DFT (LDA) run on ZnO finished: calculated largest Eg near the Fermi energy = 0.735 eV, calculated energy separation between the highest filled and lowest empty states = 0.735 eV [experiment: band gap 3.35 eV (hexagonal)]
GFN1-xTB (tight binding) run on B2NP (R3m), neutral B-on-N antisite, 28-atom cell finished: calculated largest Eg near the Fermi energy = 1.974 eV, calculated energy separation between the highest filled and lowest empty states = 0.000 eV